crystal & symmetry & case & method & remark & energy of formation [eV/atom] & measured \\
\hline
Pt3TeSSe4 & Cm & - & DFT-r2SCAN & doubtful: it includes the strain energy of another functional's geometry & -0.41 & - \\
monoclinic AlGaO₃ & - & - & DFT-PBE & - & -2.38 & - \\
orthorhombic ordered AlP₀.₂₅As₀.₇₅ & Pmm2 & - & PBEsol+D3(BJ) & - & -0.40 & - \\
hexagonal Co₆IrNi & P6̄m2 & - & PET-OMat-S (machine-learned potential) & - & 0.00 & - \\
rhombohedral LaAlO3 & R-3c & - & DFT-r2SCAN & doubtful: it includes the strain energy of another functional's geometry & -3.68 & formation enthalpy -3588 kJ/mol for La2Al2O6, or -3.7185 eV/atom (298 K) \\
AgAuMn2F6 & P-1 & - & PBE+U & - & -2.10 & - \\
monoclinic Y₂GaAlN₄ & P2/m & - & DFT-PBEsol & - & -1.17 & - \\
tetragonal In₂AsF & P4/nmm & - & PBE+D3 & doubtful: it includes the strain energy of another functional's geometry & -0.83 & - \\
rhombohedral HfZr₂V₂N₅ & R3̄m & - & rSCAN & doubtful: it includes the strain energy of another functional's geometry & -1.63 & - \\
cubic ordered Zn₀.₂₅Cd₀.₇₅Se & P4̄3m & - & DFT-PBEsol & - & -0.59 & - \\
monoclinic PdPtGeSi & Pm & - & DFT-PBE & - & -0.53 & - \\
Cr5B2Si & I4/mcm & - & DFT-PBEsol & - & -0.43 & - \\
Ba3Y2S6 & I4/mmm & - & DFT-PBEsol & - & -2.06 & - \\
rhombohedral LuY & R3̄m & - & DFT-PBEsol & - & 0.04 & - \\
rhombohedral Hf₄ZrC₄P & R3m & - & MACE-MPA-0 (machine-learned potential) & - & -1.05 & - \\
Mg5CdO6 & Cmmm & - & BLYP & doubtful: it includes the strain energy of another functional's geometry & -2.57 & - \\
tetragonal BaMgAsCl & P4/nmm & - & DFT-PBEsol & - & -1.29 & - \\
tetragonal V₃Fe₃Ga₂C₂ & P4̄m2 & - & RPBE & doubtful: it includes the strain energy of another functional's geometry & -0.18 & - \\
Pb2GaVO6 & P4/mmm & - & DFT-PBE & - & -1.65 & - \\
cubic Au₃La & Fm3̄m & - & vdW-DF-cx & - & -0.65 & - \\
orthorhombic ordered Hf₀.₅Zr₀.₅O₂ & Pban & - & SCAN & doubtful: it includes the strain energy of another functional's geometry & -3.85 & - \\
orthorhombic Sn₂GeSiS₈ & Cmm2 & - & DFT-PBE & doubtful: it includes the strain energy of another functional's geometry & -0.07 & - \\
orthorhombic Pt₃Cd₃Ga₂ & Pmm2 & - & SevenNet-l3i5 (machine-learned potential) & - & -0.29 & - \\
In3P2As & I-4m2 & - & DFT-PBE & - & -0.25 & - \\
orthorhombic LiCaAlP₂ & Pmmm & - & DFT-PBE & - & -0.28 & - \\
monoclinic SnGeSb₄Te₈ & P2/m & - & revPBE & - & -0.04 & - \\
rhombohedral Au₃AgSn₄ & R3 & - & PET-OMAD-S (machine-learned potential) & - & -0.12 & - \\
trigonal HfGeSi₂O₈ & P3m1 & - & MACE-MPA-0 (machine-learned potential) & - & -2.69 & - \\
hexagonal CO₂ & P6₄22 & - & DFT-PBE & - & -0.56 & - \\
trigonal SnP & P3̄m1 & - & PET-MAD-S 1.6 (machine-learned potential) & - & -0.01 & - \\
trigonal ordered Sn₀.₂₅Si₀.₂₅Ge₀.₅ & P3m1 & P3m1 ordering, 33% unlike pairs & rSCAN & doubtful: it includes the strain energy of another functional's geometry & 0.10 & - \\
orthorhombic ordered PtGe₀.₅Si₀.₅ & Pmc2₁ & - & PET-OMAD-S (machine-learned potential) & - & -0.61 & - \\